- a-InGaZnO4 at a low density of 5.53 g/cm³, In atom (neighbours O at 2.06, 2.11, 2.17 and 2.18 Å; nearest metal Ga at 3.01 Å; 1.95 Å from the defect) at an O vacancy (charge +1; the missing O was bonded to 3 In; nearest metals In at 1.9 Å, In at 2.0 Å, In at 2.6 Å, Ga at 2.9 Å and In at 3.1 Å): r2SCAN (remark: not checked against measurements; a learned potential made the glass; this method's Ga and In couplings were 30 to 70% too small in two measured radicals; the isotropic part lacks core polarization; this form is never the stable one in HSE06) isotropic ¹¹⁵In hyperfine coupling 1415 MHz, principal ¹¹⁵In hyperfine value (smallest in size) 1356 MHz, principal ¹¹⁵In hyperfine value (middle in size) 1363 MHz, principal ¹¹⁵In hyperfine value (largest in size) 1527 MHz